{"formula": "bare W(110) surface", "case": "inhibitor layer of acetic acid (bound by AcOH → C2H3O2* + ½ H2), 1.48 nm² cell, 0.7 molecules per nm²", "xc": "r2SCAN+rVV10", "mean d(O-W) of the bonds to the surface [Å]": 2.07, "Bader charge of the largest adsorbed moiety of a molecule, averaged over the molecules [e]": -0.69, "Δμ per cell vs. the uninhibited surface (positive for positive end outward) [e Å]": 0.49}
{"formula": "amorphous WO3 with 4.1 OH per nm² (a model of tungsten's native oxide)", "case": "full inhibitor layer of ethanol (bound by EtOH + OH* → C2H5O* + H2O), 1.46 nm² cell, 3.4 molecules per nm²", "xc": "r2SCAN+rVV10", "remark": "another form might fill its gaps; one patch of a glass that a learned potential made; this layer may not form", "mean d(O-W) of the bonds to the surface [Å]": 1.87, "Bader charge of the largest adsorbed moiety of a molecule, averaged over the molecules [e]": -0.44, "Δμ per cell vs. the uninhibited surface (positive for positive end outward) [e Å]": 1.05}